Simulation summary

Calculations on a Zn atom (neighbours O at 1.88, 1.99 and 2.03 Å; H at 1.63 Å; nearest metal Zn at 2.65 Å; 1.63 Å from the defect) at an O vacancy holding one H (charge +1; as H on metal; the missing O was bonded to 4 Zn; nearest metals Zn at 1.7 Å, Zn at 2.1 Å, Zn at 2.7 Å, Zn at 2.7 Å and Ga at 3.2 Å) in a-Ga-Zn-O (cation ratio Ga:Zn = 1:5) with LAK on r2SCAN geometries (remark: such values missed their lab check; a learned potential made the glass) yield a ⁶⁷Zn C_Q of -17.4 MHz and a quadrupolar asymmetry parameter ηQ of 0.09.
Calculations on a Zn atom (bonded to 4 O; 2.59 Å from the defect) at interstitial H (charge -1; as a hydroxyl; nearest metals Zn at 2.6 Å, In at 2.6 Å, In at 2.7 Å, Ga at 3.0 Å and In at 3.4 Å) in InGaZnO₄ (amorphous, quench rate = 270 K/ps) with r2SCAN meta-GGA (remark: such values missed their lab check; a learned potential made the glass; metals trap two of the electrons, and in HSE06 such forms are almost never as stable as charge +1) yield a ⁶⁷Zn C_Q of 15.4 MHz and a quadrupolar asymmetry parameter ηQ of 0.73.
Calculations on a Zn atom (neighbours O at 2.04, 2.05, 2.17, 2.27 and 2.39 Å; H at 1.82 Å; nearest metal In at 3.10 Å; 1.82 Å from the defect) at interstitial H (charge -1; as H on metal; nearest metals Zn at 1.8 Å, In at 1.9 Å, Zn at 2.9 Å, Ga at 3.0 Å and Zn at 3.2 Å) in amorphous In-Ga-Zn-O (In:Ga:Zn = 1:1:2) with LAK on r2SCAN geometries (remark: such values missed their lab check; a learned potential made the glass; usually not the lowest form at this charge; the sign means little, as η is near 1) yield a ⁶⁷Zn C_Q of -11.8 MHz and a quadrupolar asymmetry parameter ηQ of 0.94.
Calculations on a Zn atom (bonded to 4 O; 2.77 Å from the defect) at an O vacancy holding one H (charge +1; as H on metal; the missing O was bonded to 2 In and 2 Zn; nearest metals Zn at 1.8 Å, Zn at 2.3 Å, In at 2.5 Å, In at 2.6 Å and Zn at 2.8 Å) in a-In-Zn-O (cation ratio In:Zn = 1:3) with LAK on r2SCAN geometries (remark: such values missed their lab check; a learned potential made the glass; the sign means little, as η is near 1) yield a ⁶⁷Zn C_Q of -22.4 MHz.
Calculations on a Zn atom (bonded to 4 O; 2.70 Å from the defect) at an O vacancy holding two H (charge +2; as one H on metal and a hydroxyl; the missing O was bonded to 2 Ga and 1 Zn; nearest metals Ga at 1.8 Å, Ga at 1.9 Å, Zn at 2.3 Å, Zn at 2.7 Å and Zn at 3.6 Å) in amorphous Ga-Zn oxide (Ga:Zn = 1:2) with r2SCAN meta-GGA (remark: such values missed their lab check; a learned potential made the glass) yield a ⁶⁷Zn C_Q of 22.3 MHz and a quadrupolar asymmetry parameter ηQ of 0.15.
With HSE06 on r2SCAN geometries, we obtain for a Zn atom (bonded to 4 O at 1.88 to 2.02 Å) in amorphous In-Ga-Zn-O (In:Ga:Zn = 3:1:2) (sample 5, generated by quenching, no defect introduced) (remark: such values missed their lab check; a learned potential made the glass; the sign means little, as η is near 1) a ⁶⁷Zn C_Q of 16.4 MHz.
With r2SCAN meta-GGA, we obtain for a Zn atom (bonded to 4 O; 3.90 Å from the defect) (the lower in coupling of 2 such) at an O vacancy (charge +2; the missing O was bonded to 1 In, 2 Ga and 1 Zn; nearest metals Ga at 2.4 Å, Zn at 2.5 Å, In at 2.5 Å, Ga at 2.8 Å and Ga at 3.6 Å) in amorphous In-Ga-Zn-O (In:Ga:Zn = 1:2:1) (remark: such values missed their lab check; a learned potential made the glass) a ⁶⁷Zn C_Q of -14.9 MHz and a quadrupolar asymmetry parameter ηQ of 0.31.
With r2SCAN meta-GGA, we obtain for a Zn atom (bonded to 5 O; 3.74 Å from the defect) at an O vacancy (charge +2; the missing O was bonded to 2 Ga and 1 Zn; nearest metals Ga at 1.8 Å, Zn at 2.0 Å, Ga at 2.7 Å, Zn at 3.0 Å and Zn at 3.5 Å) in amorphous In-Ga-Zn-O (In:Ga:Zn = 1:3:6) (remark: such values missed their lab check; a learned potential made the glass; includes a lasting rearrangement of the glass) a ⁶⁷Zn C_Q of 32.0 MHz and a quadrupolar asymmetry parameter ηQ of 0.31.
Calculations on a Zn atom (bonded to 4 O; 3.98 Å from the defect) at interstitial H (charge +1; as a hydroxyl; nearest metals Zn at 2.5 Å, Zn at 2.6 Å, In at 2.7 Å, In at 3.0 Å and Zn at 3.3 Å) in amorphous In-Ga-Zn-O (In:Ga:Zn = 5:1:6) with LAK on r2SCAN geometries (remark: such values missed their lab check; a learned potential made the glass) yield a ⁶⁷Zn C_Q of -18.7 MHz.
Calculations on a Zn atom (bonded to 5 O; to 3 O without the defect; 2.40 Å from the defect) at an O vacancy (charge +2; the missing O was bonded to 1 In, 1 Ga and 1 Zn; nearest metals Zn at 2.4 Å, In at 2.5 Å, Ga at 2.8 Å, Zn at 3.1 Å and Zn at 3.3 Å) in amorphous In-Ga-Zn-O (In:Ga:Zn = 1:3:2) with HSE06 on r2SCAN geometries (remark: such values missed their lab check; a learned potential made the glass) yield a ⁶⁷Zn C_Q of 22.0 MHz.
Calculations on a Zn atom (bonded to 4 O at 1.94 to 2.06 Å) in amorphous In-Ga-Zn-O (In:Ga:Zn = 1:1:4) (sample 3, generated by quenching, no defect introduced) with HSE06 on r2SCAN geometries (remark: such values missed their lab check; a learned potential made the glass) yield a ⁶⁷Zn C_Q of 12.7 MHz.
Calculations on a Zn atom (bonded to 4 O; to 5 O without the defect; 3.42 Å from the defect) at interstitial H (charge -1; as a hydroxyl; nearest metals Zn at 2.5 Å, In at 2.8 Å, In at 2.8 Å, Ga at 3.0 Å and Ga at 3.1 Å) in amorphous In-Ga-Zn-O (In:Ga:Zn = 4:1:1) with HSE06 on r2SCAN geometries (remark: such values missed their lab check; a learned potential made the glass; it may ionize in a larger cell; metals trap two of the electrons, and in HSE06 such forms are almost never as stable as charge +1) yield a ⁶⁷Zn C_Q of -28.6 MHz.
With LAK on r2SCAN geometries, we obtain for a Zn atom (with a share of the trapped electrons; neighbours O at 1.99, 2.00 and 2.06 Å; nearest metal Ga at 2.43 Å; 1.84 Å from the defect) at an O vacancy (charge 0; the missing O was bonded to 2 Ga and 1 Zn; nearest metals Ga at 1.4 Å, Zn at 1.8 Å, Ga at 2.1 Å, Ga at 3.3 Å and Zn at 3.3 Å) in a-Ga-Zn-O (cation ratio Ga:Zn = 1:1) (remark: such values missed their lab check; a learned potential made the glass) a ⁶⁷Zn C_Q of -19.6 MHz and a quadrupolar asymmetry parameter ηQ of 0.59.
With LAK on r2SCAN geometries, we obtain for a Zn atom (bonded to 4 O; 3.17 Å from the defect) at interstitial H (charge +1; as a hydroxyl; nearest metals Zn at 2.5 Å, Zn at 2.5 Å, In at 2.8 Å, In at 2.9 Å and In at 3.1 Å) in a-In-Zn-O (cation ratio In:Zn = 1:1) (remark: such values missed their lab check; a learned potential made the glass) a ⁶⁷Zn C_Q of 21.8 MHz.
With LAK on r2SCAN geometries, we obtain for a Zn atom (bonded to 5 O; 2.28 Å from the defect) at interstitial H (charge -1; as a hydroxyl; nearest metals Zn at 2.3 Å, Zn at 2.4 Å, Ga at 2.5 Å, Ga at 2.6 Å and In at 2.6 Å) in amorphous In-Ga-Zn oxide (In:Ga:Zn = 3:1:1) (remark: such values missed their lab check; a learned potential made the glass; it may ionize in a larger cell; metals trap two of the electrons, and in HSE06 such forms are almost never as stable as charge +1) a ⁶⁷Zn C_Q of -14.1 MHz.
With r2SCAN with semicore states, we obtain for a Zn atom (bonded to 4 O at 1.94 to 2.05 Å) in amorphous In-Ga-Zn oxide (In:Ga:Zn = 2:1:1) (defect-free, quenched sample 4) (remark: such values missed their lab check; a learned potential made the glass) a ⁶⁷Zn C_Q of 24.8 MHz.